DFT results

Task: estimate the rev-vdW-DF2 result for the reaction BH3* + F* → BH2* + HF* on Mo(321) precovered with 10.8 F per nm² (1.11 nm² cell).
Answer: B–H distance in the transition state, breaking bond 1.59 Å, d(H–F) at the transition state for the incipient bond 1.22 Å, ν_imag of the transition state (magnitude, slab frozen) 1121 1/cm, net QTAIM charge on the adsorbate in the transition state -1.08 e and ZPE(TS) − ZPE(reactant state) -0.17 eV